First-principles data

Crystal, Case, Method, Remark, Result
amorphous In-Ga oxide (In:Ga = 1:5), "O atom (bonded to 1 In and 2 Ga; 3.20 Å from the defect) at an O vacancy (charge +2; the missing O was bonded to 3 Ga; nearest metals Ga at 1.6 Å, Ga at 2.0 Å, Ga at 2.1 Å, In at 2.9 Å and Ga at 3.6 Å)", HSE06 on r2SCAN geometries, such values missed their lab check; a learned potential made the glass, nuclear quadrupole coupling constant C_Q of ¹⁷O 5.16 MHz
amorphous In-Zn oxide (In:Zn = 1:2), "O atom (of a hydroxyl; neighbours Zn at 1.97 Å (which has 4 O), Zn at 2.19 Å (5 O); H at 0.976 Å; 0.98 Å from the defect) at interstitial H (charge -1; as a hydroxyl; nearest metals Zn at 2.4 Å, Zn at 2.5 Å, Zn at 2.5 Å, Zn at 2.5 Å and In at 3.1 Å)", HSE06 on r2SCAN geometries, "such values missed their lab check; a learned potential made the glass; it may ionize in a larger cell; metals trap two of the electrons, and in HSE06 such forms are almost never as stable as charge +1; includes a lasting rearrangement of the glass", nuclear quadrupole coupling constant C_Q of ¹⁷O -5.53 MHz; EFG asymmetry parameter η 0.70
In-Ga-O in the amorphous phase (In:Ga at. ratio 3:1), "O atom (neighbours In at 2.03 Å (which has 4 O), In at 2.11 Å (5 O), In at 2.13 Å (6 O); 3.08 Å from the defect) at an O vacancy (charge +2; the missing O was bonded to 2 In and 1 Ga; nearest metals Ga at 2.0 Å, In at 2.5 Å, In at 3.0 Å, In at 3.2 Å and Ga at 3.4 Å)", LAK on r2SCAN geometries, "such values missed their lab check; a learned potential made the glass; includes a lasting rearrangement of the glass; the sign means little, as η is near 1", nuclear quadrupole coupling constant C_Q of ¹⁷O -3.11 MHz; EFG asymmetry parameter η 0.99
In-Ga-O in the amorphous phase (In:Ga at. ratio 2:1), "O atom (bonded to 2 In and 1 Ga at 1.94 to 2.15 Å), defect-free, quenched sample 7", r²SCAN, such values missed their lab check; a learned potential made the glass, nuclear quadrupole coupling constant C_Q of ¹⁷O -2.90 MHz; EFG asymmetry parameter η 0.81
Ga-Zn-O in the amorphous phase (Ga:Zn at. ratio 2:1), "O atom (bonded to 2 Ga and 1 Zn; 3.97 Å from the defect) at an O vacancy (charge 0; the missing O was bonded to 3 Ga; nearest metals Ga at 1.4 Å, Ga at 1.5 Å, Ga at 2.8 Å, Ga at 3.4 Å and Ga at 3.6 Å)", LAK on r2SCAN geometries, such values missed their lab check; a learned potential made the glass; includes a lasting rearrangement of the glass, nuclear quadrupole coupling constant C_Q of ¹⁷O 4.52 MHz
amorphous Ga2O3, "O atom (bonded to 3 Ga at 1.85 to 1.96 Å), defect-free, quenched sample 5", HSE06 on r2SCAN geometries, such values missed their lab check; a learned potential made the glass, nuclear quadrupole coupling constant C_Q of ¹⁷O 5.23 MHz
Ga-Zn-O in the amorphous phase (Ga:Zn at. ratio 5:1), "O atom (bonded to 2 Ga and 1 Zn; 2.73 Å from the defect) at an O vacancy holding two H (charge +2; as one H on metal and a hydroxyl; the missing O was bonded to 3 Ga; nearest metals Ga at 1.8 Å, Ga at 1.8 Å, Ga at 2.5 Å, Ga at 3.3 Å and Ga at 3.4 Å)", LAK on r2SCAN geometries, such values missed their lab check; a learned potential made the glass, nuclear quadrupole coupling constant C_Q of ¹⁷O 5.32 MHz
In-Ga-O in the amorphous phase (In:Ga at. ratio 1:1), "O atom (bonded to 1 In and 2 Ga at 1.94 to 2.04 Å), defect-free, quenched sample 7", HSE06 on r2SCAN geometries, such values missed their lab check; a learned potential made the glass, nuclear quadrupole coupling constant C_Q of ¹⁷O 5.91 MHz
a-InGaZnO (In:Ga:Zn = 1:1:4), "O atom (bonded to 1 In and 3 Zn; 3.44 Å from the defect) at an O vacancy (charge 0; the missing O was bonded to 1 Ga and 2 Zn; nearest metals Ga at 1.5 Å, Zn at 1.7 Å, Zn at 2.2 Å, Zn at 3.1 Å and Zn at 3.2 Å)", LAK on r2SCAN geometries, such values missed their lab check; a learned potential made the glass, nuclear quadrupole coupling constant C_Q of ¹⁷O 3.37 MHz
a-InGaZnO (In:Ga:Zn = 2:3:1), "O atom (bonded to 1 In and 2 Ga at 1.83 to 2.24 Å), defect-free, quenched sample 4", HSE06 on r2SCAN geometries, such values missed their lab check; a learned potential made the glass, nuclear quadrupole coupling constant C_Q of ¹⁷O 5.27 MHz
a-InGaZnO (In:Ga:Zn = 1:3:2), "O atom (bonded to 1 In, 1 Ga and 2 Zn; 3.55 Å from the defect) at interstitial H (charge -1; as a hydroxyl; nearest metals Ga at 2.4 Å, Zn at 2.5 Å, In at 2.6 Å, Zn at 2.8 Å and Zn at 2.8 Å)", r²SCAN, "such values missed their lab check; a learned potential made the glass; metals trap two of the electrons, and in HSE06 such forms are almost never as stable as charge +1", nuclear quadrupole coupling constant C_Q of ¹⁷O -2.38 MHz; EFG asymmetry parameter η 0.86
a-InGaZnO (In:Ga:Zn = 1:4:1), "O atom (bonded to 2 Ga at 1.78 to 1.80 Å), defect-free, quenched sample 6", r²SCAN, such values missed their lab check; a learned potential made the glass, nuclear quadrupole coupling constant C_Q of ¹⁷O -5.29 MHz; EFG asymmetry parameter η 0.55
amorphous InGaZnO4 of low density (5.53 g/cm³), "O atom (bonded to 3 In and 1 Zn; 3.25 Å from the defect) at an O vacancy with one H 2.6 Å away (charge -1; as H on metal; the missing O was bonded to 2 In and 1 Zn; the metals nearest to the vacant site are In at 1.5 Å, In at 1.9 Å, Zn at 3.3 Å, Zn at 3.4 Å and Zn at 3.5 Å)", r²SCAN, "such values missed their lab check; a learned potential made the glass; the structure isn't a minimum in HSE06; metals trap two of the electrons, and in HSE06 such forms are almost never as stable as charge +1", nuclear quadrupole coupling constant C_Q of ¹⁷O -1.43 MHz; EFG asymmetry parameter η 0.65
a-InGaZnO (In:Ga:Zn = 1:3:6), "O atom (bonded to 2 In and 2 Zn; 2.84 Å from the defect) at an O vacancy (charge 0; the missing O was bonded to 3 In and 1 Zn; nearest metals In at 2.0 Å, Zn at 2.4 Å, In at 2.5 Å, In at 2.5 Å and In at 3.0 Å)", HSE06 on r2SCAN geometries, such values missed their lab check; a learned potential made the glass; it may ionize in a larger cell, nuclear quadrupole coupling constant C_Q of ¹⁷O 3.91 MHz
a-InGaZnO (In:Ga:Zn = 3:2:1), "O atom (bonded to 3 In at 2.10 to 2.23 Å), defect-free, quenched sample 6", r²SCAN, such values missed their lab check; a learned potential made the glass, nuclear quadrupole coupling constant C_Q of ¹⁷O 5.63 MHz; EFG asymmetry parameter η 0.48
In-Zn-O in the amorphous phase (In:Zn at. ratio 1:5), "O atom (bonded to 1 In and 3 Zn; 3.72 Å from the defect) at an O vacancy (charge +2; the missing O was bonded to 4 Zn; nearest metals Zn at 1.9 Å, Zn at 2.0 Å, Zn at 2.1 Å, Zn at 2.9 Å and Zn at 3.3 Å)", LAK on r2SCAN geometries, such values missed their lab check; a learned potential made the glass, nuclear quadrupole coupling constant C_Q of ¹⁷O 1.26 MHz
amorphous In-Ga oxide (In:Ga = 1:2), "O atom (bonded to 3 Ga; 2.88 Å from the defect) at interstitial H (charge -1; as a hydroxyl; nearest metals Ga at 2.3 Å, Ga at 2.4 Å, Ga at 2.6 Å, Ga at 3.0 Å and In at 3.3 Å)", HSE06 on r2SCAN geometries, "such values missed their lab check; a learned potential made the glass; metals trap two of the electrons, and in HSE06 such forms are almost never as stable as charge +1", nuclear quadrupole coupling constant C_Q of ¹⁷O 5.38 MHz
amorphous Ga-Zn oxide (Ga:Zn = 1:2), "O atom (bonded to 1 Ga and 2 Zn; 2.62 Å from the defect) at an O vacancy with one H 3.8 Å away (charge -1; as H on metal; the missing O was bonded to 2 Ga and 1 Zn; the metals nearest to the vacant site are Zn at 1.7 Å, Ga at 1.8 Å, Zn at 2.1 Å, Zn at 2.4 Å and Zn at 2.8 Å)", LAK on r2SCAN geometries, "such values missed their lab check; a learned potential made the glass; metals trap two of the electrons, and in HSE06 such forms are almost never as stable as charge +1", nuclear quadrupole coupling constant C_Q of ¹⁷O 3.73 MHz
a-InGaZnO (In:Ga:Zn = 3:1:1), "O atom (bonded to 1 In, 1 Ga and 1 Zn; 3.75 Å from the defect) at an O vacancy (charge +2; the missing O was bonded to 3 In and 1 Zn; nearest metals Zn at 2.1 Å, In at 2.3 Å, In at 2.4 Å, In at 2.6 Å and Ga at 3.8 Å)", r²SCAN, "such values missed their lab check; a learned potential made the glass; the sign means little, as η is near 1", nuclear quadrupole coupling constant C_Q of ¹⁷O -3.66 MHz; EFG asymmetry parameter η 0.98
Ga-Zn-O in the amorphous phase (Ga:Zn at. ratio 1:1), "O atom (bonded to 2 Ga and 1 Zn; 3.19 Å from the defect) at interstitial H (charge -1; as H on metal; nearest metals Zn at 1.6 Å, Ga at 2.1 Å, Ga at 2.4 Å, Zn at 3.0 Å and Zn at 3.1 Å)", HSE06 on r2SCAN geometries, "such values missed their lab check; a learned potential made the glass; usually not the lowest form at this charge; the sign means little, as η is near 1", nuclear quadrupole coupling constant C_Q of ¹⁷O -4.22 MHz
In-Zn-O in the amorphous phase (In:Zn at. ratio 2:1), "O atom (bonded to 4 In at 2.11 to 2.26 Å), defect-free, quenched sample 5", HSE06 on r2SCAN geometries, such values missed their lab check; a learned potential made the glass, nuclear quadrupole coupling constant C_Q of ¹⁷O 1.59 MHz
a-InGaZnO (In:Ga:Zn = 2:1:3), "O atom (neighbours Zn at 2.04 Å (which has 4 O), In at 2.19 Å (5 O), In at 2.22 Å (5 O), Zn at 2.27 Å (4 O); 3.88 Å from the defect) at interstitial H (charge -1; as H on metal; nearest metals In at 1.9 Å, In at 2.0 Å, In at 3.0 Å, Zn at 3.5 Å and Zn at 3.6 Å)", HSE06 on r2SCAN geometries, such values missed their lab check; a learned potential made the glass; usually not the lowest form at this charge; includes a lasting rearrangement of the glass, nuclear quadrupole coupling constant C_Q of ¹⁷O 3.14 MHz; EFG asymmetry parameter η 0.70
a-InGaZnO (In:Ga:Zn = 1:2:1), "O atom (bonded to 2 In and 2 Ga at 1.91 to 2.38 Å), defect-free, quenched sample 5", r²SCAN, such values missed their lab check; a learned potential made the glass, nuclear quadrupole coupling constant C_Q of ¹⁷O 3.94 MHz; EFG asymmetry parameter η 0.81
amorphous In-Ga-Zn oxide (In:Ga:Zn = 5:1:6), "O atom (bonded to 1 In and 3 Zn; 2.61 Å from the defect) at an O vacancy holding two H (charge +2; as one H on metal and a hydroxyl; the missing O was bonded to 2 In and 1 Ga; nearest metals Ga at 1.8 Å, In at 2.3 Å, In at 2.4 Å, Zn at 3.4 Å and Zn at 3.7 Å)", r²SCAN, "such values missed their lab check; a learned potential made the glass; the sign means little, as η is near 1", nuclear quadrupole coupling constant C_Q of ¹⁷O 3.97 MHz; EFG asymmetry parameter η 0.92